First-principles data

When monoclinic AuAgS₄ (P2/c) is calculated with r²SCAN, the effective mass of electrons is 0.30 m₀.
We ran SevenNet-l3i5 (machine-learned potential) on hexagonal La₂PtSb₂ (P6₃/mmc) and found that its incompressibility is 66 GPa.
We ran rVV10 on rhombohedral C₆H₁₈B₃Cl₆N₃Pb₃ (R3c) (remark: without LO-TO splitting) and found that its highest-frequency Γ mode without LO–TO splitting is 3397 cm^-1.
We ran GGA-PBEsol on rhombohedral NaCdI₃ (R-3) and found that its effective mass of electrons is 0.25 m₀.